DFT results

r2SCAN meta-GGA predicts that Ca3Cu3Zn (C2/m) has a K_0 of 46 GPa.